DFT results

| formula | case | functional | remark | result |
|---|---|---|---|---|
| clean Si(111)-2×2 with adatoms | band of the antisymmetric Si-H stretch of SiH3 bonded to Si (2 modes per cell) at the reacting site after the step SiH4(g) → SiH3* + H* (at an adatom and the nearest rest atom (bare Si and bare Si)), 1.5 nm² cell | DFT-PBEsol | not checked against measurements; the product may have lower forms; rough, from few k-points | absolute IR intensity A per cell (E ∥ surface, both directions summed) 320 km/mol |
| amorphous SiO<sub>2</sub> surface with 4.1 OH groups per nm² | band of the Si-O stretch of OH bonded to Si (mixed with the motion of the slab's own bonds; the lower in wavenumber of 2 such; one mode per cell) at the reacting site before the step O-SiHCl2* + H2O → O-SiHCl(OH)* + HCl (earlier: SiHCl3 binds at O-H and loses Cl as HCl), 1.5 nm² cell | r2SCAN+rVV10 | not checked against measurements; one small patch, and a learned potential made the glass | out-of-plane IR intensity per cell 20 km/mol |